Simulation summary

gas-phase oxidative addition Cu(hfac) + H2 → CuH2(hfac), hfac: hexafluoroacetylacetonate; ωB97X-D3(BJ) (remark: a species has a lower, rearranged form; a species is a high-lying triplet, not what would really form); charge on the copper centre in the product by Hirshfeld partitioning 0.54 e